Simulation summary

HSE12s predicts that Zr2InN(11-20) in R-3m (film thickness 9.8 Å) has an electronic DOS in a window of about ±0.2 eV centered on the Fermi energy of 0.369 states/eV per atom.

DFT (r2SCAN) predicts that trisilver tetroxide(010) in P21/c (film thickness 9.2 Å) has an electronic DOS in a window of about ±0.2 eV centered on the Fermi energy of 0.577 states/eV per atom.

hybrid DFT (HSE06) predicts that Pt3B2(10-10) in R-3c (film thickness 5.1 Å) (remark: doubtful) has an electronic DOS in a window of about ±0.2 eV centered on the Fermi energy of 0.238 states/eV per atom.

r²SCAN+rVV10 predicts that a free-standing 2D crystal of Ni5AlSe2 in I4/mmm (2 ML) has an electronic DOS in a window of about ±0.2 eV centered on the Fermi energy of 0.449 states/eV per atom.

SG4 predicts that Sc5HfN4 in C2/m has an electronic DOS in a window of about ±0.2 eV centered on the Fermi energy of 0.404 states/eV per atom.

r²SCAN+rVV10 predicts that CoNi2Cu(11-20) in R-3m (film thickness 7.4 Å) has an electronic DOS in a window of about ±0.2 eV centered on the Fermi energy of 0.784 states/eV per atom, a spin polarization near the Fermi level of -59.86 % and a maximum atom-resolved spin moment of 2.117 μ_B.

DFT (r2SCAN) gives a thin (110)-oriented layer of Fe5O8 (with a thickness of about 10 Å) an electronic DOS in a window of about ±0.2 eV centered on the Fermi energy of 0.216 states/eV per atom, a spin polarization near the Fermi level of -99.79 % and a maximum atom-resolved spin moment of 3.840 μ_B.

DFT (PBEsol) predicts that a thin (010)-oriented layer of NbMo4 (~9 Å thick ({110} of the parent cubic lattice)) has an electronic DOS in a window of about ±0.2 eV centered on the Fermi energy of 0.858 states/eV per atom.

DFT (r2SCAN) gives a thin (0001)-oriented layer of CoCu4 (slab thickness ca. 10 Å, Miller indices {111} in the underlying cubic lattice, Ag substitution at the outermost Cu positions) an electronic DOS in a window of about ±0.2 eV centered on the Fermi energy of 0.382 states/eV per atom, a spin polarization near the Fermi level of -28.56 % and a maximum atom-resolved spin moment of 1.903 μ_B.

TM gives NbRh(101) in P4/mmm (film thickness 11.4 Å) (remark: doubtful: the cells may differ in a second way, such as a distortion that only some of them made, so their differences needn't come from the stated change) an electronic DOS in a window of about ±0.2 eV centered on the Fermi energy of 0.706 states/eV per atom.

hybrid DFT (HSE06) gives YScCu in P4/nmm an electronic DOS in a window of about ±0.2 eV centered on the Fermi energy of 0.891 states/eV per atom.

hybrid DFT (HSE06) gives Sc4GaC2Bi(11-20) in P-6m2 (film thickness 8.4 Å) an electronic DOS in a window of about ±0.2 eV centered on the Fermi energy of 0.208 states/eV per atom.

HSEsol predicts that Rh8Cu(100) in I4/mmm (film thickness 8.0 Å) has an electronic DOS in a window of about ±0.2 eV centered on the Fermi energy of 0.793 states/eV per atom.

DFT (PBEsol) gives NbCoGe(100) in Pnma (film thickness 9.4 Å) an electronic DOS in a window of about ±0.2 eV centered on the Fermi energy of 0.581 states/eV per atom.

DFT (LDA) predicts that a (11-20) film of TiAuAl (about 9 Å thick, with In for the outermost Al) has an electronic DOS in a window of about ±0.2 eV centered on the Fermi energy of 0.924 states/eV per atom.

AM05 predicts that a thin (10-10)-oriented layer of La3In2Ge (approximately 9 Å thick, indexed in the unit cell of the ordered structure) has an electronic DOS in a window of about ±0.2 eV centered on the Fermi energy of 0.984 states/eV per atom.

DFT (r2SCAN) predicts that a thin (010)-oriented layer of Ba2YS3 (approximately 13 Å thick, indexed in the unit cell of the ordered structure) has an electronic DOS in a window of about ±0.2 eV centered on the Fermi energy of 0.388 states/eV per atom.

N12 gives RbMnSe2(100) in I-4m2 (film thickness 3.9 Å) an electronic DOS in a window of about ±0.2 eV centered on the Fermi energy of 0.280 states/eV per atom, a spin polarization near the Fermi level of 99.63 % and a maximum atom-resolved spin moment of 3.480 μ_B.

hybrid DFT (HSE06) predicts that Nb5Ni in Cmmm has an electronic DOS in a window of about ±0.2 eV centered on the Fermi energy of 0.744 states/eV per atom.

DFT (PBEsol) predicts that Mg5In in Amm2 has an electronic DOS in a window of about ±0.2 eV centered on the Fermi energy of 0.394 states/eV per atom.

DFT (r2SCAN) gives a thin (110)-oriented layer of YbIr (with a thickness of about 12 Å) an electronic DOS in a window of about ±0.2 eV centered on the Fermi energy of 3.736 states/eV per atom.

DFT (r2SCAN) gives FeCo2Al3(101) in P4/mmm (film thickness 8.0 Å) (remark: doubtful) an electronic DOS in a window of about ±0.2 eV centered on the Fermi energy of 0.395 states/eV per atom, a spin polarization near the Fermi level of -23.31 % and a maximum atom-resolved spin moment of 2.643 μ_B.

DFT (PBEsol) gives GdFe2B2(101) in I4/mmm (film thickness 13.4 Å) an electronic DOS in a window of about ±0.2 eV centered on the Fermi energy of 0.645 states/eV per atom, a spin polarization near the Fermi level of -24.30 % and a maximum atom-resolved spin moment of 6.916 μ_B.

BEEF-vdW gives NbWB(100) in Cmcm (film thickness 9.7 Å) an electronic DOS in a window of about ±0.2 eV centered on the Fermi energy of 0.658 states/eV per atom.